At the DD-r²SCANH with spin-orbit coupling level, LiSrScF₆ (P321, no. 150) shows an energy by which the lowest direct gap exceeds the band gap with the DD-r2SCANH functional of 0.05 eV.
At the DD-r²SCANH with spin-orbit coupling level, Tl2PdF6 (Fm-3m) shows an energy by which the lowest direct gap exceeds the band gap with the DD-r2SCANH functional of 0.00 eV.
According to DD-r²SCANH with spin-orbit coupling, Rb₂MgHgF₆ (Fm-3m, no. 225) has an energy by which the lowest direct gap exceeds the band gap with the DD-r2SCANH functional of 0.00 eV.
At the DD-r²SCANH with spin-orbit coupling level, CsLuO2 (R-3m) shows an energy by which the lowest direct gap exceeds the band gap with the DD-r2SCANH functional of 0.33 eV.